Computed values

| Crystal | Symmetry | Case | Method | Remark | Formation enthalpy [eV] |
|---|---|---|---|---|---|
| Mg₂VIn₃S₈ | #166 | neutral sulfur vacancy (next to 2 In, 1 Mg and 1 V), vs. pure elements, 28 atoms/cell | SevenNet-0 (machine-learned potential) | - | 1.89 |
| NaLiBe2As2 | P-3m1 | neutral As-on-Be antisite, 54-atom cell, from the pure elements | rMS-RPBEl | doubtful: it includes the strain energy of another functional's geometry | 2.52 |
| SrCa₂YSe₄ | #10 | neutral calcium antisite on the selenium site (next to 3 Ca, 2 Sr and 1 Y), vs. pure elements, 32 atoms/cell | AM05 | doubtful: it includes the strain energy of another functional's geometry | 7.00 |
| RuPtO₄ | #14 | neutral oxygen vacancy (next to 2 Pt and 1 Ru), vs. pure elements, 24 atoms/cell | DFT-HSE06 | doubtful: it includes the strain energy of another functional's geometry | 2.81 |